First-principles data

| formula | space group | system | functional | remark | result |
|---|---|---|---|---|---|
| YAl3N4 (yttrium aluminum nitride) | Cm, monoclinic | - | G0W0@r²SCAN (with r²SCAN's spin-orbit coupling added) | - | theoretical smallest direct gap from G0W0 with spin-orbit coupling 4.69 eV; theoretical direct QP gap minus fundamental QP gap (G_0W_0, SOC included) 0.59 eV |
| V-phase Nb4Ni4Si7 | - | - | r²SCAN, quasi-harmonic to first order | - | mean linear thermal expansion coefficient at 300 K from r2SCAN 8.3 ppm/K; average linear thermal expansion coefficient from 300 to 1000 K calculated with r2SCAN 9.1 ppm/K; average Grüneisen parameter at 300 K (r2SCAN) 1.83; α_V B_T (300 K, r²SCAN) 5.11 MPa/K |
| Sb2Se | P-3m1, trigonal | - | HSE06 with spin-orbit coupling | - | signed inversion gap at the HSE06 level (positive if normal, negative if inverted) -1.09 eV |
| AlTi2O5 (aluminum titanium oxide) | Cmcm, orthorhombic | - | HSEsol | - | theoretical minimum direct band gap 1.42 eV; theoretical density 3.95 g/cm³; ΔE vs. competing phases 31 meV/atom |
| Ca3Ag6Sn5 | Immm | - | r²SCAN+rVV10 | - | formation enthalpy -0.37 eV atom⁻¹ |
| RbLiO (rubidium lithium oxide) | Pnma, orthorhombic | - | HSE06 hybrid DFT | - | maximum phonon frequency ω_max at Γ (HSE06, no NAC) 677 cm⁻¹; Raman scattering efficiency of the strongest peak above 50 cm⁻¹ (HSE06) 22.7 10⁻⁹ per cm and steradian; total Raman scattering efficiency above 50 cm⁻¹ (HSE06, LO modes excluded) 72.9 10⁻⁹ per cm and steradian; fraction of the total integrated Raman intensity in the strongest peak (HSE06) 31 %; frequency of the highest-intensity Raman-active mode at the HSE06 level 523 cm⁻¹ |
| YNi2Ge3 (yttrium nickel germanide) | I4/mmm, tetragonal | - | r2SCAN meta-GGA | - | r2SCAN resistivity of a square wire of width 8 nm at 300 K, including any spin-orbit correction 38.9 μΩ·cm; r2SCAN Drude scattering time τ of electrons at 300 K, including any SOC correction 8.3 fs; ρ_ph(77 K) from Ziman's formula (r2SCAN, with any SOC correction) 5.25 μΩ·cm; intraband plasma energy at the r2SCAN level 4.35 eV; temperature coefficient of the phonon-limited resistivity at 300 K (r2SCAN, with any spin-orbit correction) 0.358 % per K; resistivity anisotropy ρ_max/ρ_min (r2SCAN, with any spin-orbit correction) 1.66 |
| hexagonal FeGe | P6/mmm | - | r²SCAN, with independent particles | - | 248 nm k value of the film 2.67; Re(ñ) of the film at 248 nm 2.32 |
| ordered Cd0.8Zn0.2Te | R3m, rhombohedral | - | G0W0@r²SCAN, with spin-orbit coupling where it matters, at 300 K | - | valence-band density of states mass from G₀W₀ 0.51 mₑ |
| LaWO4Cl | Pnma, orthorhombic | - | r2SCAN meta-GGA | - | rigidity modulus 25 GPa; tensile modulus 68 GPa |
| Pt5Ag intermetallic | P4/mmm, tetragonal | - | r2SCAN meta-GGA | the magnetic order is undecided | maximum local magnetic moment 0.23 μB; μ_0M_s 0.09 T; spin polarization ratio at the Fermi energy (absolute value) 8 %; energy gain of the FM state over the most stable alternative spin configuration 1 meV per magnetic atom |
| GaVO4 (gallium vanadium oxide) | Cmcm, orthorhombic | temperature: 300 | Boltzmann equation in r²SCAN+U | - | Tr(κ_ph)/3 at 300 K from the phonon Boltzmann equation at the r2SCAN+U level 12.66 W/m·K; lowest directional κ_L at 300 K (r2SCAN+U, phonon BTE) 11.03 W/m·K; lattice thermal conductivity anisotropy κ_max/κ_min at 300 K (r2SCAN+U, BTE) 1.37; mean fractional phonon linewidth ⟨Γ/ω⟩ at T = 300 K from r²SCAN+U 1.6 %; off-diagonal share of the phonon thermal conductivity at 300 K (Hubbard-corrected r2SCAN) 2.75 % |
| Mg2GaPN4 | Pmn2_1, orthorhombic | - | r2SCAN meta-GGA | - | BTE-calculated LTC along the a axis at 300 K using r2SCAN 46.79 W/m·K; phonon thermal conductivity along b at 300 K from r²SCAN Boltzmann transport calculations 33.07 W/m·K; κ_L,c(300 K) from DFT (r2SCAN) + phonon BTE 50.37 W/m·K; phonon mean free path at 50% cumulative lattice thermal conductivity at 300 K (BTE, r2SCAN) 218.5 nm; direction-averaged phonon thermal conductivity of the isotopically pure crystal at 300 K from the Boltzmann transport equation with r2SCAN 44.86 W/m·K; four-phonon (4ph) share of scattering among the phonons responsible for heat transport at 300 K from the Peierls–Boltzmann equation in r2SCAN 1.9 % |
| Zr2Te3 | P-31c | - | r2SCAN meta-GGA | - | middle principal plasma frequency normalised by the highest 1; solar absorptivity of a planar surface 59 %; luminous transmittance in daylight (10 nm film) 45 %; −Re(ε)/Im(ε) at a wavelength of 633 nm 0.00; R(633 nm) 38 %; polarization contrast in reflectance at 633 nm 12 points |
| NaCd intermetallic | Fd-3m, cubic | - | r2SCAN meta-GGA | - | formation enthalpy -0.11 eV atom⁻¹ |
| Ca10AlTi8NbSi10O50 | P-1, triclinic | - | r²SCAN+rVV10 | - | incompressibility 138 GPa |
| Ca3ZnO4 | P4/mmm | - | r²SCAN+rVV10 | - | incompressibility 127 GPa |
| double perovskite Ca2CoTeO6 | - | - | r²SCAN+U | - | rigidity modulus 67 GPa; tensile modulus 176 GPa |
| Ba4P2O | P2_1/c, monoclinic | - | HSE06 hybrid DFT | - | theoretical bandgap 1.70 eV |
| ScAg2In4 intermetallic | I4/mmm, tetragonal | - | r2SCAN meta-GGA | - | middle principal plasma frequency normalised by the highest 1; solar absorptivity of a planar surface 31 %; luminous transmittance in daylight (10 nm film) 15 %; −Re(ε)/Im(ε) at a wavelength of 633 nm 0.20; R(633 nm) 64 %; polarization contrast in reflectance at 633 nm 6 points |
| BaSn3O4 (barium tin oxide) | P-62c, hexagonal | temperature: 300, mass of: Ba, mass: 226.0 | Boltzmann equation in r²SCAN, with Ba's mass set to 226 | - | wave-like tunneling fraction of the lattice thermal conductivity at 300 K from the Boltzmann transport equation in r2SCAN with the mass of one element altered 5.31 %; Γ_4ph/Γ_total of heat-carrying phonons at 300 K (r2SCAN, BTE, mass of one element changed) 8.4 %; mean free path Λ_50 at which the normalized cumulative κ_lat reaches 0.5 (r²SCAN BTE, one element's mass modified, T = 300 K) 46.4 nm; r2SCAN phonon thermal conductivity in the a direction at 300 K from Boltzmann transport theory with one element's mass artificially altered 1.73 W/m·K; r2SCAN lattice thermal conductivity κ_lat in the b direction at 300 K from the Boltzmann transport equation with one element's mass altered 1.73 W/m·K; κ_ph ∥ c (300 K, phonon BTE, DFT-r2SCAN, modified mass for one element) 6.27 W/m·K |
| Cd5OS4 | I-4m2, tetragonal | - | Boltzmann equation in r²SCAN | - | proportion of κ_L due to wave-like phonon tunnelling at 300 K (Boltzmann equation, r2SCAN) 2.04 %; max-to-min anisotropy ratio of the phonon thermal conductivity at 300 K from r²SCAN BTE calculations 1.54; 300 K lattice thermal conductivity (LTC) in the lowest-κ direction from r2SCAN Boltzmann transport calculations 4.33 W/m·K; mean phonon Γ/ω at 300 K (r2SCAN BTE) 1.27 %; lattice thermal conductivity (κ_xx + κ_yy + κ_zz)/3 at 300 K in r2SCAN 5.89 W/m·K |
| Fe3AlSi2 (iron aluminum silicide) | P6/mmm, hexagonal | (20-21) surface plane | r2SCAN meta-GGA | - | surface formation energy 2.01 J/m2 |
| DyAl | Pm-3m | - | DFT (PBEsol) | - | electrical resistivity at 300 K 22.0 μΩ·cm |
| Ti3GeO8 | C222, orthorhombic | temperature: 300 | Boltzmann equation in PET-MAD, on a structure that the potential relaxed and DFT didn't | - | orientationally averaged κ_ph at T = 300 K from the BTE with MLIP force constants 8.78 W/m·K; largest eigenvalue of the κ_l tensor at 300 K (MLIP + BTE) 10.30 W/m·K; min. principal κ_L (300 K, BTE, MLIP) 5.92 W/m·K; ratio of maximum to minimum directional lattice thermal conductivity at 300 K from the Boltzmann transport equation with a machine learning interatomic potential 1.74; Tr(κ_L)/3 of the isotope-pure crystal at 300 K from the phonon Boltzmann equation with an ML interatomic potential 8.83 W/m·K; MLIP-predicted mean relative line width of the phonon modes at 300 K from the Peierls-Boltzmann equation 3.13 % |
| MoP2O7 | C2, monoclinic | - | r²SCAN+U | - | r2SCAN+U BTE phonon MFP at 50% thermal conductivity accumulation at 300 K 44.9 nm; four-phonon scattering fraction for heat-carrying modes at 300 K from the Boltzmann transport equation with r2SCAN+U 9.5 % |
| Zr6MnBi2 intermetallic | P-62m, hexagonal | (10-10) surface plane | r²SCAN+rVV10 | - | surface formation energy 1.45 J/m2 |
| V5P2N | Pbam | - | r²SCAN with the coupling to phonons | - | electronic heat capacity coefficient calculated with r2SCAN, after any correction for spin-orbit interaction 14.13 mJ/(mol K²) |
| Fe4Si (iron silicide) | I4/m, tetragonal | - | r2SCAN meta-GGA | - | volume 11.6 Å³ per atom |
| ZnGa4As4S | R3m | (11-23) surface | r2SCAN meta-GGA | may be polar | surface formation energy 0.84 J/m2 |
| Mg2Cd2TeSe3(101) surface | C2, monoclinic | - | r²SCAN+rVV10 | - | surface formation energy 0.50 J/m2 |
| LaNi2Al3 intermetallic | Cmcm, orthorhombic | - | anisotropic Eliashberg theory in r²SCAN | - | r2SCAN superconducting critical temperature from the anisotropic Eliashberg equations with any spin–orbit coupling (SOC) correction applied 0.0 K |